DFT results

According to MACE-MPA-0 (machine-learned potential), orthorhombic Ta$_{4}$W$_{3}$Ru [Pmmm] has a volume of 16.8 Å³/atom.

At the SevenNet-0+D3(BJ) (machine-learned potential) level, triclinic C$_{10}$H$_{8}$ClNO$_{2}$S [P$\bar{1}$] shows a volume of 11.4 Å³/atom.

At the DFT-r2SCAN level, rhombohedral Hg$_{7}$S$_{3}$Te$_{4}$ [R3m] shows a volume of 31.4 Å³/atom.

At the DFT-PBEsol level, cubic HfCu$_{4}$Zn [F$\bar{4}$3m] shows a volume of 13.3 Å³/atom.

At the DFT-r2SCAN level, monoclinic ordered MgNi$_{5}$As$_{1.5}$P$_{0.5}$ [C2] (-1.5% isotropic strain within the (010) plane) shows a volume of 12.8 Å³/atom.

At the PET-OMat-S (machine-learned potential) level, CaPd3B [Pm-3m] shows a volume of 16.0 Å³/atom.

According to SevenNet-0 (machine-learned potential), hexagonal Fe$_{3}$Pb [P6$_{3}$/mmc] has a volume of 14.4 Å³/atom.

At the rVV10 level, orthorhombic CBrN [Pmmn] shows a volume of 21.4 Å³/atom.

At the DFT-r2SCAN level, Ba2Ag2ZnO2Se2 [I4/mmm] shows a volume of 20.1 Å³/atom.

According to DFT-r2SCAN, PbSbSe2I [C2/m] (under an applied pressure of 3 GPa) has a volume of 30.6 Å³/atom.

According to MACE-MPA-0 (machine-learned potential), NbGe2O6 [P-31m] has a volume of 10.7 Å³/atom.

At the DFT (LDA) level, tetragonal ordered In$_{0.2}$Al$_{0.8}$As$_{0.8}$Sb$_{0.2}$ [I$\bar{4}$m2] (pressurized to 8 GPa) shows a volume of 22.2 Å³/atom.

According to r2SCAN+D3(BJ), orthorhombic GeSeTe [Immm] has a volume of 30.1 Å³/atom.

At the DFT-PBEsol level, cubic WIrCoCu [F$\bar{4}$3m] shows a volume of 13.0 Å³/atom.

According to PET-OMat-S (machine-learned potential), In4NP2As [Pm] (-2% biaxial strain in the (100) plane) has a volume of 23.5 Å³/atom.

At the rVV10 level, triclinic C$_{6}$H$_{12}$N$_{4}$O$_{8}$Ge [P$\bar{1}$] (remark: doubtful) shows a volume of 10.0 Å³/atom.